We ran r2SCAN on monoclinic ordered H2Mg0.5Zn0.5O2 (space group C2/m) (remark: doubtful: it includes the strain energy of another functional's geometry) and found that its energy of mixing from H2ZnO2 and H2MgO2 in the P-3m1 structure is -1.183 meV/atom.